With r²SCAN, we obtain for Sr2ZrPbO6 (Amm2) (on the lattice of Sr2ZrTiO6) a computed lowest direct bandgap of 2.877 eV. Calculations on ordered AlAs₀.₅Sb₀.₅ (P3m1) (on the lattice of Ga2AsSb) with PBEsol yield a computed lowest direct bandgap of 0.322 eV.